Simulation summary

When a nitrogen–nitrogen defect pair (N_i–N_i) in hexagonal GaN (charge +1, spin 1/2, about C1 symmetry, nucleus: Ga with 4 N at 1.93 to 1.95 Å, 2.85 Å from the atom with the most spin) is calculated with r2SCAN on HSE06 geometries, the ⁶⁹Ga nuclear quadrupole coupling eQV_zz/h is 15.3 MHz and the Voronoi spin population of the atom is 0.013 electrons.